DFT results

At the r2SCAN with HSE06 band edges level, In_{Ga} in ordered Ga0.125Al0.875N (#8) (ordered alloy, chemical potentials referenced to the elemental phases) (remark: not checked against measurements) shows a formation energy with Fermi level in mid gap of 1.75 eV and a most stable charge with Fermi level in mid gap of 0.00 e. At the DFT-HSE06 level, P on Mg's site in rutile MgF2 (P42/mnm) (with the pure elements as reservoirs) (remark: not checked against measurements) shows a formation energy with Fermi level in mid gap of 7.58 eV, a most stable charge with Fermi level in mid gap of 1 e, a formation energy with Fermi level at valence band top (charge +3) of -4.71 eV, a formation energy with Fermi level at valence band top (charge +1) of 2.85 eV, a formation energy with Fermi level at valence band top (charge 0) of 9.23 eV and a formation energy with Fermi level at valence band top (charge -1) of 16.60 eV. According to r2SCAN with HSE06 band edges, Ta on Y's site in rhombohedral YOF (R-3m) (in the growth that favours it most, with chemical potentials relative to the elements of 0 eV for Ta and -3.03 eV for Y) (remark: not checked against measurements) has a formation energy with Fermi level in mid gap of 0.00 eV. According to DFT-HSE06, W on Ti's site in tetragonal BaTiO3 (P4mm) (with the pure elements as reservoirs) (remark: the perfect host is probably unstable at 0 K; a hybrid suits this metal reservoir poorly; not checked against measurements) has a formation energy with Fermi level in mid gap of 1.30 eV, a most stable charge with Fermi level in mid gap of 2 e, a formation energy with Fermi level at valence band top (charge +2) of -2.07 eV and a formation energy with Fermi level at valence band top (charge +1) of 0.90 eV. According to DFT-HSE06, Li_{i} in m-hafnium dioxide (chemical potentials referenced to the elemental phases) (remark: a lower state may be missing; not checked against measurements) has a formation energy with Fermi level in mid gap of -0.91 eV, a most stable charge with Fermi level in mid gap of 1 e, a formation energy with Fermi level at valence band top (charge +1) of -3.75 eV and a formation energy with Fermi level at valence band top (charge 0) of 1.68 eV. At the DFT-HSE06 level, Ge_{As} in alpha-arsenic(III) telluride (#12) (4i lattice site bonded to 6 Te, mean bond length 2.87 Å, formation energies referenced to the elements in their standard phases) (remark: not checked against measurements) shows a formation energy with Fermi level in mid gap of -0.01 eV, a most stable charge with Fermi level in mid gap of -1 e, a formation energy with Fermi level at valence band top (charge +1) of 0.02 eV, a formation energy with Fermi level at valence band top (charge 0) of 0.19 eV and a formation energy with Fermi level at valence band top (charge -1) of 0.38 eV. According to rev-vdW-DF2 with HSE06 band edges, Li_{i} in β-moly disilicide (chemical potentials referenced to the elemental phases) (remark: an unsure finite-size correction; a lower state may be missing; not checked against measurements) has a formation energy with Fermi level in mid gap of 4.32 eV and a most stable charge with Fermi level in mid gap of 1 e. According to r2SCAN with HSE06 band edges, N_{i} in YAG (yttrium aluminum garnet) (#230) (chemical potentials referenced to the elemental phases) (remark: a lower state may be missing; not checked against measurements) has a formation energy with Fermi level in mid gap of 5.27 eV and a most stable charge with Fermi level in mid gap of 0.00 e. At the r2SCAN with HSE06 band edges level, Sb_{Al} in CuAu-ordered Ga0.5Al0.5As (ordered alloy, chemical potentials referenced to the elemental phases) (remark: not checked against measurements) shows a formation energy with Fermi level in mid gap of 2.86 eV and a most stable charge with Fermi level in mid gap of 1 e. According to DFT-HSE06, S_{O} in B-tantalum(V) oxide (Wyckoff site 4e with 2 Ta neighbors at an average distance of 1.91 Å, chemical potentials set to those of the pure elements) (remark: not checked against measurements) has a formation energy with Fermi level in mid gap of 4.05 eV, a most stable charge with Fermi level in mid gap of 0.00 e, a formation energy with Fermi level at valence band top (charge 0) of 4.05 eV and a formation energy with Fermi level at valence band top (charge -1) of 8.65 eV. According to rev-vdW-DF2 with HSE06 band edges, Sn_{Al} in ordered In0.125Al0.875N (#8) (atomically ordered alloy, substitution at the 2a Wyckoff site, 4 neighbouring N atoms, average site–N distance 1.91 Å, atoms exchanged with the pure elements) (remark: not checked against measurements) has a formation energy with Fermi level in mid gap of 3.63 eV and a most stable charge with Fermi level in mid gap of 1 e. At the DFT-HSE06 level, F_{i} in carbon (#227) (chemical potentials referenced to the elemental phases) (remark: a lower state may be missing; not checked against measurements) shows a formation energy with Fermi level in mid gap of 10.64 eV, a most stable charge with Fermi level in mid gap of 1 e, a formation energy with Fermi level at valence band top (charge +1) of 7.99 eV and a formation energy with Fermi level at valence band top (charge 0) of 11.45 eV. At the rev-vdW-DF2 with HSE06 band edges level, Ag_{i} in alpha-quartz silicon dioxide (#154) (chemical potentials referenced to the elemental phases) (remark: a lower state may be missing; not checked against measurements) shows a formation energy with Fermi level in mid gap of 2.65 eV and a most stable charge with Fermi level in mid gap of 1 e. According to DFT-HSE06, vanadium (V, which isn't a vacancy) on In's site in ZnInGaO4 (R3m) (with the pure elements as reservoirs) (remark: a hybrid suits this metal reservoir poorly; not checked against measurements) has a formation energy with Fermi level in mid gap of -2.92 eV, a most stable charge with Fermi level in mid gap of 1 e, a formation energy with Fermi level at valence band top (charge +2) of -5.43 eV, a formation energy with Fermi level at valence band top (charge +1) of -4.43 eV and a formation energy with Fermi level at valence band top (charge 0) of -2.51 eV. At the rev-vdW-DF2 with HSE06 band edges level, H_{i} in gamma-indium(II) selenide (#160) (chemical potentials referenced to the elemental phases) (remark: a lower state may be missing; not checked against measurements) shows a formation energy with Fermi level in mid gap of 1.04 eV and a most stable charge with Fermi level in mid gap of 1 e. According to r2SCAN+rVV10 with HSE06 band edges, Cr_{Cd} in cadmoselite (cadmium(II) selenide) (chemical potentials referenced to the elemental phases) (remark: not checked against measurements) has a formation energy with Fermi level in mid gap of 0.94 eV and a most stable charge with Fermi level in mid gap of 0.00 e. According to rev-vdW-DF2 with HSE06 band edges, O_{C} in beta-carborundum (chemical potentials referenced to the elemental phases) (remark: not checked against measurements) has a formation energy with Fermi level in mid gap of -2.40 eV and a most stable charge with Fermi level in mid gap of 2 e. According to rev-vdW-DF2 with HSE06 band edges, Br on O's site in α-NbO2 (I41/a) (on the 16f site with 3 Nb neighbours at a mean 2.04 Å, with the pure elements as reservoirs) (remark: a lower state may be missing; not converged with the cell's size; not checked against measurements) has a formation energy with Fermi level in mid gap of 5.07 eV and a most stable charge with Fermi level in mid gap of 1 e. According to DFT-HSE06, B_{Hf} in ordered Hf0.5Zr0.5O2 (#2) (ordered alloy, chemical potentials referenced to the elemental phases) (remark: a hybrid suits this metal reservoir poorly; not checked against measurements) has a formation energy with Fermi level in mid gap of 5.48 eV, a most stable charge with Fermi level in mid gap of -1 e, a formation energy with Fermi level at valence band top (charge +3) of 4.28 eV and a formation energy with Fermi level at valence band top (charge -1) of 8.20 eV. According to rev-vdW-DF2 with HSE06 band edges, Pd_{Zn} in wurtzite zinc(II) oxide (#186) (chemical potentials referenced to the elemental phases) (remark: not checked against measurements) has a formation energy with Fermi level in mid gap of 4.22 eV and a most stable charge with Fermi level in mid gap of 1 e. According to DFT-HSE06, W_{i} in zircon-type hafnium orthosilicate (chemical potentials referenced to the elemental phases) (remark: a lower state may be missing; a hybrid suits this metal reservoir poorly; not checked against measurements) has a formation energy with Fermi level in mid gap of 7.36 eV, a most stable charge with Fermi level in mid gap of 2 e, a formation energy with Fermi level at valence band top (charge +5) of -8.34 eV, a formation energy with Fermi level at valence band top (charge +3) of -3.07 eV, a formation energy with Fermi level at valence band top (charge +2) of 0.14 eV and a formation energy with Fermi level at valence band top (charge +1) of 4.53 eV. At the rev-vdW-DF2 with HSE06 band edges level, Al_{i} in diamond-cubic germanium (#227) (chemical potentials referenced to the elemental phases) (remark: an unsure finite-size correction; a lower state may be missing; not checked against measurements) shows a formation energy with Fermi level in mid gap of 2.70 eV and a most stable charge with Fermi level in mid gap of 1 e. According to DFT-HSE06, Ga_{In} in zinc-blende indium(III) arsenide (#216) (chemical potentials referenced to the elemental phases) (remark: not checked against measurements) has a formation energy with Fermi level in mid gap of -0.13 eV, a most stable charge with Fermi level in mid gap of 0.00 e and a formation energy with Fermi level at valence band top (charge 0) of -0.13 eV. At the rev-vdW-DF2 with HSE06 band edges level, Ga_{Li} in ferroelectric lithium metatantalate (#161) (chemical potentials referenced to the elemental phases) (remark: not checked against measurements) shows a formation energy with Fermi level in mid gap of 0.41 eV and a most stable charge with Fermi level in mid gap of 2 e.